Simulation summary

1. Ca2TeF2 in Fmmm: PBEsol (remark: doubtful: it relaxed to a cell whose proportions differ from the given one's by over 8%) computed energy band gap 1.55 eV